Simulation summary

Crystal; Symmetry; System; Theory; Remark; Result
conversion of H2SO4 and In(OH)2(AsH2)(H2O) to S(O)2(OH)(OIn(OH)2(H2O)) and AsH3 in aqueous medium; -; 1 M undissociated species in pure water, implicit solvent only; PBE0-D3(BJ)/SMD//B3LYP-D4; checked against only a few measurements; Gibbs free energy change for the reaction at 25 °C -38.0 kJ mol⁻¹
the reaction CH3C(CH)N* → CH3C(C)N* + H* on Al-terminated Al3Ta(110); -; -; RPBE//rev-vdW-DF2; no saddle, as the path falls straight to the products; top of the proposed energy profile, referenced to the adsorbed reactant 1.63 eV
RuCp2 adsorbed on bare Ge(100), with buckled dimers (p(2×2)); -; non-dissociative adsorption, θ = 0.78 nm⁻²; r²SCAN+rVV10; partly dissociated, with a bond stretched by over 18%; "Q_Bader(adsorbate), net -0.22 e; shift in the local vacuum level above the surface upon adsorption -1.09 eV"
decomposition of adsorbed Al(C2H5)2 to adsorbed Al(C2H5) and adsorbed C2H5 on Al/Sc-terminated Al3Sc(111); -; -; harmonic transition-state theory on r²SCAN+rVV10//rev-vdW-DF2; the same calculation in rev-vdW-DF2 missed its lab check on barriers; "log10(kf/s⁻¹) at 200 °C 4.6; log10(kf/s⁻¹) at 300 °C 5.9; log10(kf/s⁻¹) at 400 °C 6.8; log₁₀(k_−1/s⁻¹), reverse step, per site with θ = 1 for each reacting adsorbate, T = 300 °C 5.4"
a-In–Ga–Zn–O with cation ratio In:Ga:Zn = 1:4:1; -; "Ga atom (neighbours O at 1.81, 1.86 and 1.87 Å; H at 1.62 Å; nearest metal Ga at 2.95 Å; 1.62 Å from the defect) at an O vacancy holding two H (charge +1; as two H on metals; the missing O was bonded to 3 Ga and 1 Zn; nearest metals Ga at 1.8 Å, Ga at 2.0 Å, Ga at 2.4 Å, Zn at 2.5 Å and Ga at 3.5 Å)"; HSE06 on r²SCAN geometries; "a learned potential made the glass; the structure isn't a minimum in HSE06; this method's Ga and In couplings were 30 to 70% too small in two measured radicals; the isotropic part lacks core polarization; this form is never the stable one in HSE06"; "⁶⁹Ga isotropic hyperfine coupling constant 23.9 MHz; gallium-69 principal hyperfine value of least magnitude 21.4 MHz; intermediate-magnitude principal value of the ⁶⁹Ga hyperfine tensor 22.1 MHz; largest-magnitude principal component of the gallium-69 hyperfine interaction 28.1 MHz"
S_i (within the layer) in free-standing monolayer WSSe (Janus 2H); -; -; HSE; "the same atoms are lower as another defect; such sites, shapes and spins missed their lab check"; "spin magnetic moment per supercell, charge state +2 0.0 μB; spin magnetic moment per supercell, charge state +1 1 μB; spin magnetic moment per supercell, charge state 0 0.0 μB; spin magnetic moment per supercell, charge state -1 1 μB; spin magnetic moment per supercell, charge state -2 0.0 μB"
NH2 adsorbed on the clean Ti(0001) surface; -; non-dissociative adsorption, θ = 0.84 nm⁻²; rev-vdW-DF2; "the same calculation in r2SCAN+rVV10 missed its lab check; the program warned about an electronic state; at best metastable, as a reacted form is lower in r2SCAN+rVV10"; adsorbate binding energy Eb (more negative = stronger binding) -4.38 eV
TiN(111), with a full layer of F in the places of the next N; -; reaction F* + HfCl4 → Cl* + HfFCl3, 0.93 nm² cell; r²SCAN+rVV10; not checked against measurements; "reaction energy to the adsorbed products, relative to the separated reactants -0.73 eV; overall energy change of reaction from isolated reactants to isolated products -0.37 eV; energy cost of desorbing the volatile by-product 0.36 eV"
monoclinic HfO2; P21/c; interstitial Hf, charge 0, atom: O with 4 Hf at 2.08 to 2.30 Å, 3.2 Å from the defect; r²SCAN; -; "O Bader charge q (ground state) -1.36 e; Bader charge difference Δq of O (defective minus pristine crystal) -0.01 e"
indium impurity at the CSL Σ3 (112)[1-10] symmetric tilt boundary in face-centred cubic copper; -; 1 solute atom per 0.63 nm²; GGA-PBEsol; only its sign in r2SCAN was checked against measurements; solute-induced change in the work of separation per solute atom in the Rice-Wang model, solute staying where cleavage leaves it (negative = embrittling) -0.47 eV
4H-SiC; -; Au at the C position, substitutional site 2b, coordination number 4 with Si ligands, mean bond length at the site 1.88 Å; HSE; -; "no-phonon line energy for hole trapping by the defect in charge state +1 1.57 eV; relaxation energy for hole capture in charge state +1 0.28 eV; mean phonon energy of the q → q + 1 hole-capture transition with q = +1 78 meV; lower limit on the Huang–Rhys factor for hole capture by a center of charge +1 3.6; classical NMP hole-capture barrier (initial charge state +1) 1.49 eV; emission maximum assuming radiative hole capture by a center of charge +1 1.29 eV"
interstitial H in a non-crystalline In-Ga-Zn mixed oxide (In:Ga:Zn = 1:1:2 by moles of metal); -; simulation cell of 162 atoms, sample ID 2; DD-PBE0; "a learned potential made the glass; not checked against measurements"; "position of the (+1/-1) defect level below the bottom of the conduction band (energetically most favourable site for each charge, hydride centres only at -1) -0.14 eV; trap depth below EC of the (+1/-1) level, with the energetically preferred site taken for each charge 0.27 eV"